| crystal | symmetry | case | functional | result |
|---|---|---|---|---|
| Nb2CP MAX phase | - | neutral missing Nb atom (v_Nb), periodic cell with 32 atoms | rev-vdW-DF2 | DOS within ~0.4 eV of EF 0.283 states/eV per atom |
| ordered Hf0.25Zr0.75Co | Pmmm, No. 47 | neutral Co-on-Zr antisite (Co_Zr) (site 1 of 2), periodic cell with 32 atoms | GGA-PBEsol | DOS within ~0.4 eV of EF 0.868 states/eV per atom; spin polarisation in the vicinity of the Fermi level 0.86 %; cell spin magnetic moment 4.095 μB; maximum local spin moment 0.607 μB |